Computed values

With r2SCAN+rVV10, we obtain for the etch step (*O)3Si(OH) + HF(g) → (*O)3SiF + H2O(g) (HF replacing OH, with a neighbouring group of the surface as the proton's relay) on α-cristobalite SiO2(101) with 4.9 Q3 silanols per nm² (1.63 nm² cell) a length of the new Si-F bond in the product of 1.57 Å and a length of the new O-H bond in the product of 0.96 Å.
With r2SCAN+rVV10, we obtain for the etch step (*N)2(*NH)SiF + HF(g) + H2O(g) → (*N)2SiF2···*NH2 + H2O(g) (HF adding across the Si-N back bond (to *NH), with H2O as the proton's relay) on β-Si3N4(0001) with surface group densities of 6.0 nm⁻² for OH and 6.0 nm⁻² for NH (1.50 nm² cell) (remark: the surface is metastable, as it has a lower form) a length of the new Si-F bond in the product of 1.66 Å and a length of the new N-H bond in the product of 1.03 Å.
Calculations on the etch step (*Si)2(*SiH)Si(OCH3) + HF(g) → (*Si)2SiF(OCH3) + *SiH2 (HF breaking the Si-Si dimer bond) on H-terminated Si(100)-(2×1) (one H per dimer atom) (1.18 nm² cell) with r2SCAN+rVV10 yield a length of the new Si-F bond in the product of 1.61 Å and a length of the new Si-H bond in the product of 1.48 Å.